Computed values

w-boron nitride (P6₃mc), at a pressure of 2.5 GPa / PBE / electron effective mass: 0.41 m_0